Calculated properties

At the HSE level, the Si0.5Ge0.5/Ge(001) interface (remark: the alloy is an ordered stand-in) shows a VBO (Si0.5Ge0.5 relative to Ge) of -0.11 eV and a CBO (Si0.5Ge0.5 relative to Ge) of -0.23 eV.
According to r²SCAN, a film of amorphous Mg0.8Ta0.2O1.3 on SiGe3 (remark: a learned potential made the glass; this method failed its lab check) has a dielectric film density of 4.536 g/cm3 and an electronic dielectric constant of the gate insulator of 3.135.
At the r²SCAN+rVV10 level, R-3m Sb(0001) on Cmcm Pd3S(001) shows a minimum distance across the interface d_min of 2.57 Å and a work function of Sb minus that of Pd3S of 0.02 eV.
At the r²SCAN+rVV10 level, a film of RuAs2(101) (Pnnm) on PrSF(001) (P4/nmm) shows an ideal work of separation (W_sep) of 0.96 J/m², a minimum distance across the interface d_min of 2.39 Å and an interface dipole potential step ΔV of 0.05 eV.
According to r²SCAN+rVV10, P4/mmm CoPt(101) on P63mc BeO(10-10) (remark: this method failed a lab check: work of separation) has an ideal work of separation (W_sep) of 1.79 J/m².
At the r²SCAN+rVV10 level, the Pd2Si(10−11)–Al(111) interface (remark: this method failed its lab check) shows a separation work of 2.66 J/m², a work of adhesion (capped at twice the metal surface energy) of 2.06 J/m² and a Young's contact angle of 0 deg.
At the r²SCAN+rVV10 with HSE06 band edges level, the Sc2O3(110) (Ia-3)/C(110) (Fd-3m) heterojunction shows a VBO (Sc2O3 relative to C) of -2.18 eV and a CBO (Sc2O3 relative to C) of -1.80 eV.
At the r²SCAN+rVV10 level, a film of Co(111) (Fm-3m) on SrHBr(001) (P4/nmm) shows a minimum distance across the interface d_min of 2.53 Å and an interface dipole potential step ΔV of 1.19 eV.
At the r²SCAN+rVV10 level, a film of CuInS2(101) (I-42d) on AgAlS2(101) (I-42d), lattice match 2 shows an ideal work of adhesion of 0.63 J/m² and a closest atomic contact across the interface of 2.25 Å.
According to r²SCAN+rVV10 with HSE06 band edges, ZnO(11-20) (P63mc) contacted by Pd4S(100) (P-421c) (remark: this method failed a lab check: a barrier's change between two metals on one substrate) has an n-type Schottky barrier height of 0.47 eV and a p-type Schottky barrier height of 2.05 eV.
At the r²SCAN+rVV10 level, Im-3m Na(110) on F-43m ZnSe(110) (remark: this method failed a lab check: work of separation) shows an ideal work of separation (W_sep) of 0.63 J/m².
At the r²SCAN level, the amorphous HfSiO4–AlSi interface (remark: a learned potential made the glass) shows a Φm of the separated electrode of 4.210 eV and an unrelaxed interfacial separation energy per unit area of 1.670 J/m².